Computed values

AlBNAs (P-6m2); optB88-vdW; volume: 17.4 Å³/atom